## Na₄O₅Re in P1̄, no. 2
r2SCAN meta-GGA results
heat of formation: -1.88 eV per atom

## Bi₆Cd in R3̄, no. 148
r2SCAN, intrinsic part, bands filled at 300 K results
intrinsic spin Hall conductivity calculated with r²SCAN: 229 ħ/e S/cm
SHC for spin along the spin-current direction (r2SCAN): 199 ħ/e S/cm